First-principles data

HSE predicts that a nitrogen substitutional (NSi) in diamond cubic silicon in Fd-3m, No. 227 (spin magnetic moments of 0 and 1 μB in charge states +1 and 0, respectively) (remark: the carrier changes its orbital on the way; such barriers missed their lab check, and real ones can be far lower) has a classical hole capture barrier at charge 0 from the configuration coordinate diagram of 0.00 eV and a nonradiative hole capture barrier in the Marcus approximation, charge state 0 before capture of 0.01 eV.
r²SCAN predicts that the I1 stacking fault on (0001) in InN in P63mc (with 2×10²⁰ free holes per cm³) has an excess volume per unit fault area, ΔV/A of 0.021 Å.
r²SCAN + Boltzmann transport predicts that Pd2B in Pnnm, No. 58 (remark: this method missed its lab check) has an electrical resistivity due to phonon scattering at 373 K, current along a of 13.3 μΩ cm, a b-axis phonon-limited resistivity at 373 K of 9.89 μΩ cm, a c-axis phonon-limited resistivity at 373 K of 29.4 μΩ cm and an orientationally averaged phonon-limited resistivity at 373 K of 14.3 μΩ cm.
ωB97M-V//r²SCAN+rVV10 predicts that GaEt3 adsorbed on amorphous SiO2 with 4.1 OH per nm² (coverage 0.69 per nm², intact) (remark: the same calculation in r2SCAN+rVV10 missed its lab check; one small patch, and a learned potential made the glass; the surface is metastable, as it has a lower form) has an E_ads (negative for stable adsorption) of -0.98 eV.
r²SCAN+rVV10//rev-vdW-DF2 predicts that C2H5 adsorbed on Al-terminated θ-CuAl2(001) (A = 1.46 nm²) (remark: not checked against measurements; the surface itself rearranges) has an average formation energy per adsorbate with respect to CH4 and H2 gases, 4.1 adsorbates/nm² of 0.96 eV, an average formation energy per adsorbate with respect to CH4 and H2 gases, 4.8 adsorbates/nm² of 0.95 eV, an average formation energy per adsorbate with respect to CH4 and H2 gases, 5.5 adsorbates/nm² of 0.99 eV, an average formation energy per adsorbate with respect to CH4 and H2 gases, 6.2 adsorbates/nm² of 1.11 eV, an average formation energy per adsorbate with respect to CH4 and H2 gases, 8.2 adsorbates/nm² of 1.38 eV and an average formation energy per adsorbate with respect to CH4 and H2 gases, 8.9 adsorbates/nm² of 1.54 eV.
LAK on r²SCAN geometries gives a Zn atom (bonded to 5 O; 3.44 Å from the defect) at interstitial H (charge +1; as a hydroxyl; nearest metals Zn at 2.3 Å, Ga at 2.4 Å, Zn at 2.4 Å, In at 2.6 Å and Zn at 2.7 Å) in amorphous InGaZnO4 (cooled at 3 K/ps) (remark: such values missed their lab check; a learned potential made the glass) a C_Q(⁶⁷Zn) of 27.5 MHz.
r²SCAN-D4//ωB97X-D3(BJ) predicts that the gas-phase dissociation TiCpF2 → TiCpF + F (remark: not checked against measurements) has a bond dissociation energy (BDE) at 0 K of 6.27 eV.
r²SCAN predicts that Te on O's site in monoclinic ZrO2 in P21/c (charge 0, on the O site with 3 Zr at 2.05 to 2.16 Å, atom: Zr with 7 O at 2.04 to 2.37 Å and 1 Te at 3.37 Å, 3.4 Å from the defect) has a Zr Bader charge q (ground state) of 2.65 e and a Bader charge difference Δq of Zr (defective minus pristine crystal) of -0.01 e.